First-principles data

OH-terminated α-cristobalite SiO<sub>2</sub>(101) bearing 4.9 single Si–OH groups per square nanometer, Br atom (bonded to Al) of intact adsorbed AlBr3, adsorbed at a surface density of 0.61 × 10¹⁴ per cm² by PBEsol ΔSCF on r²SCAN+rVV10 geometries (remark: not checked against measurements) → chemical shift ΔE<sub>b</sub> of the bromine 3d5/2 binding energy relative to bromine bonded to aluminum in AlBr<sub>3</sub> vapour -1.53 eV
adsorbate-free Cu (111) facet, Br atom (bonded to Hf, and to 2 Cu of the surface; one of 2 alike) of intact adsorbed HfBr4, adsorbed at a surface density of 1.14 × 10¹⁴ per cm² by RPBE ΔSCF on r²SCAN+rVV10 geometries (remark: not checked against measurements) → Br 3d5/2 binding energy shift relative to Br bonded to Hf in gas-phase HfBr<sub>4</sub> (work function of the adsorbate-free surface added) -2.39 eV